DFT results

We ran LDA on Pb2SeTe (R-3m) (+1% biaxial strain in the (0001) plane) and found that its E(ε) − E(0) is 1.410 meV/atom and its average in-plane stress (σxx + σyy)/2 (tensile > 0) is 0.759 GPa.

We ran PBE on AlGaN2 (P4/mmm, no. 123) (-3% uniaxial strain parallel to [001]) and found that its E(ε) − E(0) is 7.456 meV/atom and its tension-positive uniaxial stress is -8.937 GPa.

When InN2Sc (Pmm2, no. 25) ((001) plane strained biaxially by -0.75%) is calculated with PBEsol, the E(ε) − E(0) is 1.859 meV/atom and the average in-plane stress (σxx + σyy)/2 (tensile > 0) is -3.136 GPa.

We ran PBEsol on O6Si2Sn (C222, no. 21) (uniaxially strained by +2.4% along [010], zero transverse strain) and found that its E(ε) − E(0) is 2.501 meV/atom and its tension-positive uniaxial stress is 2.372 GPa.

We ran MEAM (force field) on Ti7V (P-6m2) (-1% biaxial strain in the (0001) plane) and found that its E(ε) − E(0) is 2.255 meV/atom and its average in-plane stress (σxx + σyy)/2 (tensile > 0) is -2.115 GPa.

We ran PBE on AlInO3 (R3m, no. 160) (+0.8% uniaxial strain parallel to [0001]) and found that its E(ε) − E(0) is 0.474 meV/atom and its tension-positive uniaxial stress is 1.864 GPa.

We ran SevenNet-l3i5 (machine-learned potential) on HfN5Ti2V2 (Immm, no. 71) (+3% shear deformation between [100] and [001]) and found that its E(ε) − E(0) is 3.726 meV/atom and its shear stress is 4.085 GPa.

We ran Vashishta (force field) on 3C-CSi (-0.75% uniaxial strain parallel to [110]) and found that its E(ε) − E(0) is 0.615 meV/atom and its tension-positive uniaxial stress is -2.543 GPa.